cubic Mg6ScS8 (Fm-3m); r²SCAN; ε′(633 nm) 3.4; imaginary part of the dielectric function at 633 nm 0.31
rhombohedral Y8AuSe4S3 (R-3m); r²SCAN; ε′(633 nm) -2.9; imaginary part of the dielectric function at 633 nm 7.9
monoclinic La6As3SeS2 (C2/m); r2SCAN+rVV10; ε′(633 nm) 5.5; imaginary part of the dielectric function at 633 nm 1.2
niobium tin carbide MAX phase; r²SCAN; ε′(633 nm) -2.9; imaginary part of the dielectric function at 633 nm 16
orthorhombic Ta12Sn3Bi (Pmmm); r²SCAN; ε′(633 nm) 5.8; imaginary part of the dielectric function at 633 nm 28
orthorhombic SrPdTl2 (Cmcm); r²SCAN; ε′(633 nm) -3.0; imaginary part of the dielectric function at 633 nm 17
orthorhombic NiIr5 (Cmmm); r²SCAN; ε′(633 nm) -26; imaginary part of the dielectric function at 633 nm 39
IrCuSn4 (I4/mcm); r²SCAN; ε′(633 nm) 7.3; imaginary part of the dielectric function at 633 nm 33
triclinic Ag3Zn2Ga3 (P-1); r²SCAN; ε′(633 nm) -21; imaginary part of the dielectric function at 633 nm 22
orthorhombic PaTcH5 (Immm); r²SCAN; ε′(633 nm) 14; imaginary part of the dielectric function at 633 nm 16
monoclinic NiCoTe4 (C2/m); r2SCAN+rVV10; ε′(633 nm) -3.5; imaginary part of the dielectric function at 633 nm 21
orthorhombic Y2AcS4 (Cmcm); r²SCAN; ε′(633 nm) 2.8; imaginary part of the dielectric function at 633 nm 1.1